Computed values

Formula, Space group, System, Theory, Remark, Result
MnFe2PdNi2, P4/mmm, "(110) surface, 7.4 Å film", r2SCAN+rVV10, -, density of states within about 0.2 eV of the Fermi level 0.629 states/eV per atom; spin polarisation near the Fermi level -50.75 %; largest spin moment on one atom 4.146 μB
rammelsbergite (NiAs2), Pnnm, "(100) surface, 7.1 Å film", LDA, -, density of states within about 0.2 eV of the Fermi level 0.509 states/eV per atom
Ba2LaAg6, -, "(10-10) film, about 7 Å thick ({11-20} on the underlying hexagonal axes), with Au for the outermost Ag", LDA, doubtful, density of states within about 0.2 eV of the Fermi level 0.672 states/eV per atom
U2Pt2In, "P4/mbm, #127", -, LDA, not the ground state, density of states within about 0.2 eV of the Fermi level 2.800 states/eV per atom; spin polarisation near the Fermi level 68.31 %; largest spin moment on one atom 1.387 μB
PdNi2InSb(11-20) surface, "P3m1, #156", 6.3 Å thick layer, HSE06, -, density of states within about 0.2 eV of the Fermi level 0.387 states/eV per atom
Ni3AgAl4(110) surface, "P4/mmm, #123", 6.1 Å thick layer, r2SCAN+rVV10, doubtful, density of states within about 0.2 eV of the Fermi level 0.416 states/eV per atom
Ti3FeIr2, P4/mmm, "(110) surface, 4.1 Å film", PBEsol, -, density of states within about 0.2 eV of the Fermi level 1.166 states/eV per atom; spin polarisation near the Fermi level -4.47 %; largest spin moment on one atom 1.854 μB
AuIn, -, "(001)-oriented film, about 13 Å thick, with tin in place of the outermost indium", HSE06, doubtful, density of states within about 0.2 eV of the Fermi level 0.355 states/eV per atom
HfNb2MoC4(010) surface, "C2/m, #12", 6.3 Å thick layer, r2SCAN+SOC, -, density of states within about 0.2 eV of the Fermi level 0.400 states/eV per atom
VMoC(11-20) surface, "P3m1, #156", 4.4 Å thick layer, r2SCAN+SOC, -, density of states within about 0.2 eV of the Fermi level 0.859 states/eV per atom
FeTi2Si2, C2/m, "(010) surface, 7.5 Å film", r2SCAN, -, density of states within about 0.2 eV of the Fermi level 0.617 states/eV per atom; spin polarisation near the Fermi level -9.52 %; largest spin moment on one atom 2.455 μB
Pd6AlSn2, "P-62m, #189", -, SG4, -, density of states within about 0.2 eV of the Fermi level 0.333 states/eV per atom
SrCrNiP2(100) surface, "I-4m2, #119", 11.4 Å thick layer, LDA, -, density of states within about 0.2 eV of the Fermi level 0.590 states/eV per atom; spin polarisation near the Fermi level -8.72 %; largest spin moment on one atom 2.863 μB
TaPt(010) surface, "Cmcm, #63", 10.4 Å thick layer, PBEsol, -, density of states within about 0.2 eV of the Fermi level 0.894 states/eV per atom
Ba4TeI4, C2/m, "(010) surface, 9.7 Å film", HSEsol, -, density of states within about 0.2 eV of the Fermi level 0.527 states/eV per atom
BaRhTeO6, P312, "(11-20) surface, 7.8 Å film", HSE06, -, density of states within about 0.2 eV of the Fermi level 0.204 states/eV per atom; spin polarisation near the Fermi level -100 %; largest spin moment on one atom 0.609 μB
TiRhAs, P-62m, "(10-10) surface, 11.1 Å film", PBEsol, -, density of states within about 0.2 eV of the Fermi level 0.974 states/eV per atom
NbVMn2, P4/mmm, "(110) surface, 8.3 Å film", r2SCAN, doubtful, density of states within about 0.2 eV of the Fermi level 0.550 states/eV per atom; spin polarisation near the Fermi level -3.84 %; largest spin moment on one atom 3.054 μB
La2PtSn2(010) surface, "C2/m, #12", 7.0 Å thick layer, rev-vdW-DF2, -, density of states within about 0.2 eV of the Fermi level 0.807 states/eV per atom
MoPt2Si2Ge, -, "(010)-oriented film, film thickness ~9 Å, plane indexed on the ordered lattice, V replacing the outermost Si atoms", PBEsol, -, density of states within about 0.2 eV of the Fermi level 0.726 states/eV per atom
RuCu(11-20) surface, "P-6m2, #187", 6.5 Å thick layer, PBEsol, -, density of states within about 0.2 eV of the Fermi level 0.987 states/eV per atom
Y5SnSe4(100) surface, "I4/m, #87", 4.6 Å thick layer, HSE06, doubtful, density of states within about 0.2 eV of the Fermi level 0.297 states/eV per atom
RuSnSe, -, "(010) film, about 9 Å thick (on the ordered crystal's own axes), with S for the outermost Se", OFR2, -, density of states within about 0.2 eV of the Fermi level 0.601 states/eV per atom
Y3RuAu2, "P4/mmm, #123", -, PBEsol, -, density of states within about 0.2 eV of the Fermi level 0.615 states/eV per atom; shear modulus (Hill average) 39.85 GPa; Young's modulus (Hill average) 106.2 GPa; elastic constant C11 160.8 GPa; elastic constant C12 73.51 GPa; elastic constant C13 81.01 GPa